First-principles data

Crystal  System  Theory  Remark  Result
free-standing HfO$_2$ slab (parent phase: non-polar orthorhombic Pbcn, orientation: (111), cation layers: 5)  -1.5% biaxially strained bare slab, indexed to a 4.9 × 5.7 × 5.2 Å cell  one-shot HSE06 on r2SCAN+rVV10 orbitals and geometries  not checked against measurements; it may have no barrier to the lower form; only metastable  surface energy γ (mean of both faces, relative to the equally strained crystal) 1.54 J m⁻²; energy difference ΔE relative to the undeformed monoclinic (P21/c) bulk crystal 536.1 meV per cation
P-3m1 hexagonal La$_2$O$_3$ (01$\bar{1}$1) film, free-standing, 6 cation layers  2×1 slab with H$_2$O adsorbed on both sides, 8 per 55 Å² on each, indexed to a 3.9 × 3.9 × 6.1 Å cell  LDA on r2SCAN+rVV10 geometries  the same calculation in r2SCAN+rVV10 missed its lab check  surface energy γ (mean of both faces, relative to the crystal and free H2O at 0 K) -2.07 J m⁻²; total-energy change on adsorption per H$_2$O added to the pristine slab (negative if stabilizing) -1.247 eV
T-phase (P42/nmc) Hf$_{0.5}$Zr$_{0.5}$O$_2$ (112) film with 8 layers of metal ions and vacuum on both sides  orientation referred to a 3.6 Å × 3.6 Å × 5.2 Å cell, cation planes alternately Hf and Zr, 2 surface O per 37 Å² on each face replaced with 2 F apiece  one-shot HSE06 on r2SCAN+rVV10 orbitals and geometries  not checked against measurements; it may have no barrier to the lower form; only metastable  surface energy γ (mean of both faces, relative to the crystal and free HF and H2O at 0 K) -0.68 J m⁻²; formation energy relative to bulk monoclinic P21/c and gas-phase HF and H$_2$O at 0 K -69.0 meV per cation
unsupported 2-cation-layer slab model of the rutile (P42/mnm) SnO$_2$ (101) surface  adsorbate-free  HSE06 on r2SCAN+rVV10 geometries  not checked against measurements  surface energy γ (mean of both faces) 1.50 J m⁻²; excess energy over the rutile-type (P42/mnm) bulk crystal 1276.1 meV per cation; abs(E$_{vac}$(top face) − E$_{vac}$(bottom face)) 0.00 eV